crystal  case  method  remark  result
Si(100)-(2×1), with one Br on each dimer atom  etch step (*Si)2(*SiBr)SiBr + Br(g) → (*Si)2SiBr2 + *SiBr• (Br• breaking the Si-Si dimer bond), 1.18 nm² cell  RPBE//r²SCAN+rVV10  not checked against measurements; without the halogen atom's spin-orbit coupling  pre-reaction adsorption energy, negative for a bound state -0.12 eV
α-cristobalite SiO2(101) with 4.9 single silanols per nm²  etch step (*O)3Sn(OH) + HCl(g) → (*O)3SnCl + H2O(g) (HCl replacing OH; Sn in place of the reacting Si atom), 1.63 nm² cell  HSE06-D3(BJ)//r²SCAN+rVV10 with a ωB97M-V cluster correction  not checked against measurements  pre-reaction adsorption energy (negative = favorable) -0.35 eV; ΣE(isolated products) − ΣE(isolated reactants) -0.57 eV; energy change on forming the adsorbed products from the separated reactants -1.15 eV; desorption energy of the gas-phase product 0.58 eV
otherwise H-saturated Si(001)(2×1)  reaction AsH2C(CH3)3(g) → AsHC(CH3)3* + H* (dissociative adsorption; AsHC(CH3)3 goes to the Si atom and H to the Ge atom) at the two atoms of one dimer (bare Si and bare Ge), A = 2.36 nm² per surface cell  ωB97M-V//r²SCAN+rVV10  not checked against measurements  adsorption energy prior to reaction, negative for binding -1.47 eV; energy of reaction, from isolated reactants to product -2.53 eV
clean InP(001)-2×4 with mixed dimers  reaction SiH4(g) → SiH3* + H* (dissociative adsorption; SiH3 goes to the P atom and H to the In atom) at the two atoms of one dimer (bare In and bare P), 2.77 nm² cell  rev-vdW-DF2//r²SCAN+rVV10  not checked against measurements  adsorption energy prior to reaction, negative for binding -0.16 eV; energy of reaction, from isolated reactants to product -0.57 eV
β-phase Si3N4 (10-10) surface functionalized with NH2 at 4.5 groups/nm² and NH at 4.5 groups/nm²  etch step (*N)3Si(NH2) + HF(g) → (*N)3SiF + NH3(g) (HF replacing NH2), simulation cell of 1.32 nm²  HSE06-D3(BJ)//r²SCAN+rVV10 with a CCSD(T) cluster correction  not checked against measurements  pre-reaction adsorption energy (negative = favorable) -0.69 eV; ΣE(isolated products) − ΣE(isolated reactants) -0.95 eV; energy change on forming the adsorbed products from the separated reactants -1.36 eV; desorption energy of the gas-phase product 0.41 eV
adsorbate-free InN(10-10)  reaction In(CH3)3(g) → In(CH3)2* + CH3* (dissociative adsorption; In(CH3)2 goes to the N atom and CH3 to the In atom) at two bonded surface atoms (bare In and bare N), A = 1.61 nm² per surface cell  RPBE//r²SCAN+rVV10  not checked against measurements  adsorption energy prior to reaction, negative for binding -0.45 eV; energy of reaction, from isolated reactants to product -1.27 eV
H-covered Ge(001)-2×1  reaction SiH2Cl2(g) + H* → SiH2Cl* + HCl(g) (exchange with a surface group; the two bonds swap partners) at a surface Ge atom, 2.56 nm² cell  ωB97M-V//r²SCAN+rVV10 with a CCSD(T) cluster correction  not checked against measurements  adsorption energy prior to reaction, negative for binding -0.36 eV; energy change on going from the separated reactants to the separated products 0.45 eV; pre-desorption reaction energy, from separated reactants to adsorbed products 0.22 eV; E_des of the gaseous product 0.24 eV
a-HfO2 with an areal fluorine density of 6.7×10¹⁴ cm⁻²  ligand transfer F* + Si(CH3)4 → CH3* + SiF(CH3)3, which hands CH3 to a top Hf atom (originally bonded to 5 F and 1 O), surface area of 1.19 nm² per cell  r²SCAN+rVV10  not checked against measurements; one patch of a glass that a learned potential made; the surface is metastable, as it has a lower form  pre-reaction adsorption energy, negative for a bound state -0.67 eV; energy change of reaction, separated reactants to products after desorption 0.65 eV; energy of the adsorbed product state with respect to the separated reactants 0.22 eV; desorption energy (E_des) of the gas-phase product 0.43 eV